Within r²SCAN, In substituting for Sn (site 5 of 5) in Sn5S9Se [P3m1] (1 in 15) is found to have a theoretical widest band gap in the vicinity of the Fermi level of 1.210 eV and a theoretical E_LUMO − E_HOMO of 0.000 eV.
Within r2SCAN+rVV10, A15 Nb₃Ir is found to have a D(E) averaged from about 0.4 eV below to about 0.4 eV above EF of 0.668 states/eV per atom.
Within BLYP, Co₃Cu₄ (1 1 0) [#44] (film thickness 10.1 Å) (remark: doubtful: it includes the strain energy of another functional's geometry) is found to have a surface energy per unit area of 1.34 J/m^2.
Within GGA-PBEsol, YbCr₂Si₂ (1 0 0) [#139] (film thickness 3.7 Å) is found to have a magnetization M of 0.00 μB per atom.
Within GGA-PBEsol, a neutral As vacancy (site 2 of 5) in In2Ga4As5Sb [Pm] (48-atom cell) is found to have a theoretical E_LUMO − E_HOMO of 0.000 eV.
Within RS-DDH, Lu incorporated on the Ir sublattice (Lu(Ir)) in IrN₂ [#14] (1/12 substitution) is found to have a theoretical widest band gap in the vicinity of the Fermi level of 0.244 eV and a theoretical E_LUMO − E_HOMO of 0.244 eV.
Within GGA-PBEsol, Ru incorporated on the Pt sublattice (Ru(Pt)) in pyrite-type PtN₂ (1/8 substitution) (remark: doubtful: the moment doesn't fit the electron count, so bands are partly filled on this k-mesh) is found to have a theoretical widest band gap in the vicinity of the Fermi level of 0.839 eV and a theoretical E_LUMO − E_HOMO of 0.000 eV.
Within BEEF-vdW, Ta substituting for Ti (next to 4 Cu and 4 Ru) in Ti4Ru3Cu [Pmmm] (1 in 16) (remark: doubtful: it includes the strain energy of another functional's geometry) is found to have a substitution energy E_sub of 0.52 eV.
The neutral S vacancy (V(S)) (site 2 of 5) in Pb₇S₅SeTe [#8] (42-atom supercell, referenced to the pure elements) was studied in GGA-PBEsol, where its formation energy E_f equals 2.05 eV.
Within HSE, the (1 1 0) surface plane of VO₂(R) (film thickness 6.4 Å) is found to have a magnetization M of 0.33 μB per atom.
Ta₅Mo₃ [#12] was studied in GGA-PBEsol (remark: without LO-TO splitting), where its highest phonon wavenumber at q = 0 (without LO–TO splitting) equals 237 cm-1.
Within r2SCAN+SOC, an isolated sheet of ordered PtS₀.₅Se₁.₅ is found to have a theoretical widest band gap in the vicinity of the Fermi level of 1.520 eV and a theoretical E_LUMO − E_HOMO of 1.520 eV.
The (101) surface of PbSnSe2 [P4/nmm] (8.0 Å film) was studied in rVV10 (remark: doubtful: it includes the strain energy of another functional's geometry), where its surface energy per unit area equals 0.47 J/m^2.
The (101) surface of Ta3Mo2Rh [P4/mmm] (9.1 Å film) was studied in MGGAC, where its D(E) averaged from about 0.2 eV below to about 0.2 eV above EF equals 0.761 states/eV per atom.
Within TASK, the (11-20) surface of PtPd3 [P-6m2] (5.5 Å film) is found to have a theoretical E_gap of 0.00 eV.
TaNb₂Mo₅ (1 0 0) [#139] (film thickness 11.2 Å) was studied in rMS-RPBEl, where its D(E) averaged from about 0.2 eV below to about 0.2 eV above EF equals 0.737 states/eV per atom.
Within HSE, Ru2Rh [P-3m1] is found to have a D(E) averaged from about 0.2 eV below to about 0.2 eV above EF of 0.771 states/eV per atom.
Within r²SCAN, the neutral Ge vacancy (V(Ge)) in Rh₂CuGe [#225] (32-atom host supercell) is found to have a D(E) averaged from about 0.4 eV below to about 0.4 eV above EF of 0.758 states/eV per atom.
Sb substituting for Ti in Ag4TiTe4 [I-42m] (1 in 4) was studied in GAM, where its substitution energy E_sub equals 1.83 eV.
Within HSE, a neutral Ge vacancy in InGeBr3 [P-1] (30-atom cell) is found to have a theoretical widest band gap in the vicinity of the Fermi level of 1.832 eV and a theoretical E_LUMO − E_HOMO of 1.832 eV.
CdZn₅O₆ [#8] was studied in r²SCAN, where its ΔEf equals -1.56 eV per atom.
Within LDA, the neutral Ir vacancy (V(Ir)) in LiTaIrAl [#216] (32-atom supercell, referenced to the pure elements) (remark: doubtful: it includes the strain energy of another functional's geometry) is found to have a formation energy E_f of 6.40 eV.
Within PBEsol+SOC, ordered Zr₀.₅Ti₀.₅I₂.₅Br₀.₅ [#8] (remark: doubtful: it includes the strain energy of another functional's geometry) is found to have an energy of mixing ΔE_mix (reference states: Zr₂I₅Br and Ti₂I₅Br, both in space group Amm2) of -6.277 meV/atom.
Within TASK, Ca4MgCdP2As2 [Cm] is found to have a directional harmonic mean hole mass ⟨1/mh*⟩⁻¹ of 0.738 m_0.